First-principles data

* bare Ta(110), surface Ta atom (bonded to 10 Ta, and to Si of the adsorbate; level with the adsorbate-free surface's top heavy atom) beside the adsorbed product of the step SiH2Cl* → SiH2* + Cl* (earlier: SiH2Cl2 dissociates at its bond to Cl), coverage 0.81 per nm²: r2SCAN on r2SCAN+rVV10 geometries (remark: the product may have lower forms) net Bader charge of the tantalum atom in the ground state 0.10 e, final-state Bader charge of Ta, including the core-hole charge -0.68 e
* hexagonal Ti3SiC2 (titanium silicon carbide) [P63/mmc], tantalum diffusion by exchange with a vacancy, Ta substituting for Si together with an Si vacancy as the initial state, whose lowest-energy solute-vacancy complex places Ta on an Ti site: r2SCAN meta-GGA net atomic charge of Ta from Bader analysis, lowest-energy state 1.27 e, μ(Ta) in the lowest-energy state 0.02 Bohr magnetons, relaxation volume in the lowest-energy state 7.3 Å³, nearest tantalum-carbon separation in the lowest-energy state 2.10 Å, nearest tantalum-silicon separation in the lowest-energy state 2.67 Å
* bare cubic TaN(100), distorted, surface Ta atom (bonded to 5 N, and to Cl and Mo of the adsorbate; 0.4 Å below the adsorbate-free surface's top heavy atom; one of 2 alike) beside intact adsorbed MoCl5, coverage 0.65 per nm²: r2SCAN on r2SCAN+rVV10 geometries (remark: the thin slab distorts; the surface is metastable, as it has a lower form; may be in another magnetic state) net Bader charge of the tantalum atom in the ground state 1.94 e, final-state Bader charge of Ta, including the core-hole charge 1.45 e
* Ti2AlN [P63/mmc], Ta on Ti's site: r2SCAN meta-GGA Ta Bader charge 0.67 e, Ta site moment, m(Ta) 0 Bohr magnetons, defect relaxation volume 1.3 Å³, minimum Ta-N distance 2.13 Å